6H-SiC (P63mc) (started as P63mc (form 2)) was studied in PET-OMAD-S (machine-learned potential), where its energy difference ΔE with respect to the R3m phase equals -0.22 meV/atom.